With PET-OMat-S (machine-learned potential), we obtain for MoSi2-type Ti2Pd (-3% biaxial strain in the (100) plane) a lowest optical phonon at the zone centre (negative if imaginary) of 156.2 cm⁻¹.

Calculations on Sc2RuNi in P4/mmm, No. 123 with vdW-DF3-opt1 (remark: doubtful) yield a mean Fermi velocity of 3.840 10⁵ m/s.